At the SevenNet-0 (machine-learned potential) level, FeCoF4 (space group Cmmm) shows a polycrystalline shear modulus in the Voigt-Reuss-Hill approximation of 23.34 GPa, an E_VRH of 64.77 GPa, a ν_VRH of 0.388, a longitudinal wave velocity of the polycrystalline aggregate of 5.495 km s⁻¹, a S-wave velocity of the polycrystalline material of 2.354 km s⁻¹ and a Debye characteristic temperature from elastic data of 340.9 K.
At the DFT-r2SCAN level, cubic zirconium mononitride (+2% biaxial strain in the (001) plane, other dimensions held) shows a near-Fermi-level density of states (DOS, window half-width ≈ 0.2 eV) of 0.340 states/eV per atom, a Fermi-surface average of vF of 9.958 10⁵ m/s, an E_strain of 18.47 meV atom⁻¹ and a mean biaxial stress (tension positive) of 11.83 GPa.
According to DFT-PBEsol, NiCu (space group Cmmm) has a ρ of 9.383 g/cm3, an average nearest-neighbour interatomic distance of 2.417 Å, a cell parameter a of 2.574 Å, a unit cell dimension b of 4.092 Å, a c lattice constant of 4.107 Å and a minimum Ni–neighbor distance d_min of 2.417 Å.
According to PW91, Ir3Pb2Se2 (space group R-3m) (remark: doubtful: it includes the strain energy of another functional's geometry) has an E_f of 0.0 eV/atom.
According to WC, FeCu (space group P4/mmm) has a theoretical energy band gap of 0.0 eV.
At the DFT-PBEsol level, HfTiV2O8 (space group Cm) shows a mean atomic volume of 12 A^3/atom.
According to DFT-PBEsol, an atomically thin sheet of PtSSe has a theoretical direct gap Eg,dir of 1.621 eV.
According to DFT (LDA), ordered CdS0.5Se0.5 (space group Cm) has a hole effective mass mh* harmonically averaged over directions of 0.256 m0.
According to DFT-PBEsol, Sr2ZrTiO6 (space group Amm2) (at 8 GPa) has a mean atomic volume of 13 A^3/atom.
According to SevenNet-0 (machine-learned potential), Y3In2Al3N8 (space group Cm) has a mean atomic volume of 12 A^3/atom.
According to HSE06@PBE, ordered Hf0.5Zr0.5O2 (space group P21212) has a theoretical energy band gap of 6.4 eV.
At the DFT-PBEsol level, LaScAl2O6 (space group I-42m) shows an E_f of -3.3 eV/atom.
According to PBE+D3(BJ), ordered Sb2S1.5Se1.5 (space group Pm) (+1.2% biaxial strain in the (001) plane) has a hole effective mass mh* harmonically averaged over directions of 0.555 m0, an E_strain of 1.776 meV atom⁻¹ and a mean biaxial stress (tension positive) of 0.980 GPa.
According to PBE+D3(BJ), an atomically thin sheet of indium monosulfide (on the lattice of InSe) has an electron affinity of 5.2 eV.
According to DFT-PBE, Na2HfWO6 (space group C2) has a mean radius of the first coordination shell around the sodium site of 2.395 Å.
At the SevenNet-l3i5 (machine-learned potential) level, GaInO3 (space group R-3c) shows an E_f of -1.6 eV/atom.